Ta6VOs in I4/mmm by DFT-r2SCAN -> mean atomic volume 16.9 Å^3/atom